## Σ9 (221)[1-10] symmetric tilt CSL boundary in a bicrystal of CsCl-type RuAl with carbon in interstitial boundary sites, 1.25 solute atoms per nm²
PBEsol results
remark: not checked against measurements
lowest segregation energy relative to the same kind of site in bulk RuAl (negative if bound): -0.97 eV